gaseous B(SH)3 (name: tris(sulfanyl)borane) was studied in binary-encounter-Bethe (BEB) theory on G0W0 levels//ωB97X-D3(BJ) (remark: this method missed its lab check), where its peak electron-impact TICS equals 14.4 Å².

gaseous Si(O)Me (name: methyloxosilicon) was studied in binary-encounter-Bethe (BEB) theory on G0W0 levels//ωB97X-D3(BJ) (remark: this method missed its lab check), where its peak electron-impact TICS equals 8.03 Å².

Within binary-encounter-Bethe (BEB) theory on Hartree-Fock orbitals with an ωB97M-V threshold, gaseous SnCl(OH) (name: chloro(hydroxo)tin) (remark: this method missed its lab check) is found to have a peak electron-impact TICS of 8.58 Å².

Within binary-encounter-Bethe (BEB) theory on G0W0 levels//ωB97X-D3(BJ), gaseous W(C2Me2)(CO)4 (name: (2-butyne)tetracarbonyltungsten) (remark: not checked against measurements) is found to have a peak electron-impact TICS of 28.6 Å² and an incident electron energy at maximum ionization cross section of 78 eV.

Within binary-encounter-Bethe (BEB) theory on G0W0 levels//ωB97X-D3(BJ), gaseous TaH2Cl3 (name: trichlorodihydridotantalum) (remark: not checked against measurements) is found to have a peak electron-impact TICS of 15.5 Å² and an incident electron energy at maximum ionization cross section of 68 eV.

gaseous PCl2(OtBu) (name: (tert-butoxy)dichlorophosphine) was studied in binary-encounter-Bethe (BEB) theory on G0W0 levels//ωB97X-D3(BJ) (remark: this method missed its lab check), where its peak electron-impact TICS equals 23.0 Å².

gaseous GaMe2(OtBu) (name: (tert-butoxo)dimethylgallium) was studied in binary-encounter-Bethe (BEB) theory on G0W0 levels//ωB97X-D3(BJ) (remark: this method missed its lab check), where its peak electron-impact TICS equals 23.1 Å².

gaseous CrOBr3 (name: tribromooxochromium) was studied in binary-encounter-Bethe (BEB) theory on G0W0 levels//ωB97X-D3(BJ) (remark: not checked against measurements), where its peak electron-impact TICS equals 16.9 Å² and its incident electron energy at maximum ionization cross section equals 70 eV.

gaseous ZnF (name: zinc monofluoride) was studied in binary-encounter-Bethe (BEB) theory on Hartree-Fock orbitals with an ωB97M-V threshold (remark: this method missed its lab check), where its peak electron-impact TICS equals 3.91 Å².

gaseous [AlMe2Cl]2 (name: chlorodimethylaluminium dimer) was studied in binary-encounter-Bethe (BEB) theory on Hartree-Fock orbitals with an ωB97M-V threshold (remark: this method missed its lab check), where its peak electron-impact TICS equals 22.9 Å².

gaseous MgCl(OtBu) (name: (tert-butoxo)chloromagnesium) was studied in binary-encounter-Bethe (BEB) theory on G0W0 levels//ωB97X-D3(BJ) (remark: this method missed its lab check), where its peak electron-impact TICS equals 19.6 Å².

Within binary-encounter-Bethe (BEB) theory on Hartree-Fock orbitals with an ωB97M-V threshold, gaseous InMe2I (name: iododimethylindium) (remark: this method missed its lab check) is found to have a peak electron-impact TICS of 15.3 Å².